In6NP4As (P3m1); GFN1-xTB (tight binding); lowest optical phonon at the zone centre (negative if imaginary): 16.15 cm⁻¹
HfTaCu (P4/nmm); DFT-r2SCAN; volume: 17.4 Å³/atom
CdPt<sub>4</sub>Ba (F-43m), -1% (001) biaxial strain; DFT-HSE06 (remark: without LO-TO splitting); highest zone-center phonon: 203 cm-1
In<sub>2</sub>Al<sub>2</sub>PAsSb<sub>2</sub> (Cm); DFT-PBEsol; formation energy: -0.17 eV/atom